| crystal | system | theory | remark | result |
|---|---|---|---|---|
| interstitial H in amorphous In-Ga-Zn oxide (In:Ga:Zn = 3:1:2) | 168-atom sample no. 7 | DD-PBE0 + transition-state theory with r2SCAN prefactors | a learned potential made the glass; the activation energy is too high, to judge by measurements | log₁₀ D_q (cm² s⁻¹), q = +1, at 100 °C -19.3; log₁₀ D_q (cm² s⁻¹), q = +1, at 200 °C -15.3; log₁₀ D_q (cm² s⁻¹), q = +1, at 300 °C -12.7; log₁₀ D_q (cm² s⁻¹), q = +1, at 400 °C -10.9 |
| RuAl (CsCl structure) Σ3 (112)[11̄0] STGB containing Ag substituted for Al | 2.29 solute atoms per nm² | r2SCAN | a lower, rearranged form isn't counted | minimum Ag-Al internuclear distance 2.55 Å; minimum Ag-Ru internuclear distance 2.64 Å; Bader partial charge on the Ag solute -0.42 e; segregation-induced normal expansion of the grain boundary, relative to the undecorated boundary 0.03 Å |
| bare Si(100), with buckled dimers (p(2×2)) | Cr atom (bonded to 6 C) of intact adsorbed Cr(CO)6, coverage 0.85 per nm² | HSE06 ΔSCF on r2SCAN+rVV10 geometries | its lab check passed, but had no case like this; its calibration, in a metal, may not carry over; less sure, as electrons probably drifted into a level that the hole pulls down; less sure for a transition metal in a compound | Cr 2p3/2 core ionization energy (relative to the vacuum level of the surface with no adsorbate, calibrated using one experimental peak) 580.25 eV |
| ligand dissociation AlH₂(N(CH₃)₃)* → AlH₂* + N(CH₃)₃* on the Al/Sc-terminated (111) facet of Al₃Sc | - | optB88-vdW//rev-vdW-DF2 | this method puts whole depositions too far uphill | energy of reaction with all species adsorbed separately 0.04 eV |